{"compound": "YTiSn", "space_group": "P4/nmm", "method": "DFT-PBEsol", "volume [Å³/atom]": 23.3}
{"compound": "NaZnN", "space_group": "F-43m", "method": "DFT-r2SCAN", "formation enthalpy [eV atom⁻¹]": 0.11}
{"compound": "ordered In0.5Al0.5N", "space_group": "I-42d", "method": "DFT (LDA)", "volume [Å³/atom]": 12.4}
{"compound": "2H-carborundum", "method": "GLLB-SC", "computed direct gap Eg,dir [eV]": 5.503, "measured": "SiC (3C, F-43m): smallest direct gap 6.0 eV (298 K)"}
{"compound": "lutetium monosulfide (LuS)", "space_group": "Fm-3m", "system": "on the lattice of LaS", "method": "DFT-PBE", "compression modulus [GPa]": 16}
{"compound": "ordered Ga0.5Al0.5P", "space_group": "P-4m2", "method": "GFN1-xTB (tight binding)", "shear modulus (VRH average) [GPa]": 36.36, "E_Hill [GPa]": 92.94, "elastic constant C11 [GPa]": 124.5, "elastic constant C12 [GPa]": 32.96, "elastic constant C13 [GPa]": 52.23, "elastic constant C33 [GPa]": 104.0}
{"compound": "half-Heusler LuPdSb", "method": "PET-OMAD-S (machine-learned potential)", "remark": "without LO-TO splitting", "highest Γ-point phonon frequency [1/cm]": 152}
{"compound": "ZrTaNb2N4", "space_group": "P-6m2", "method": "DFT (LDA)", "remark": "doubtful: it includes the strain energy of another functional's geometry", "formation enthalpy [eV atom⁻¹]": -1.68}